Simulation summary

Q: What does RPBE on rescaled r²SCAN geometries give for N at a vacancy trap site in tantalum in Im-3m (remark: not checked against measurements)?
A: The log10 of the vacancy-to-host-atom ratio at which half of the nitrogen is trapped at 100 °C is -4.9, the log10 of the vacancy-to-host-atom ratio at which half of the nitrogen is trapped at 400 °C is -3.1 and the log10 of the vacancy-to-host-atom ratio at which half of the nitrogen is trapped at 800 °C is -2.3.

Task: estimate the PBEsol on rescaled r²SCAN geometries result for the bound N–vacancy pair, with the vacancy on the Ta site, in tantalum hemicarbide in P-3m1 (remark: not checked against measurements).
Answer: log10 of the vacancy-to-host-atom ratio at which half of the nitrogen is trapped at 100 °C -16.4, log10 of the vacancy-to-host-atom ratio at which half of the nitrogen is trapped at 400 °C -9.5 and log10 of the vacancy-to-host-atom ratio at which half of the nitrogen is trapped at 800 °C -6.3